First-principles data

Calculations on vacant O site near the boundary between Al₂O₃ and In₀.₅Ga₀.₅As(110) (0.3 Å into the amorphous Al2O3 from interface 1, the upper (110) face of In0.5Ga0.5As against Al2O3) with TASK (remark: one site in one model; shallow levels aren't counted; includes a wider rearrangement of the stack) yield a thermodynamically stable charge state for all Fermi levels in the In₀.₅Ga₀.₅As gap of 0.00 e.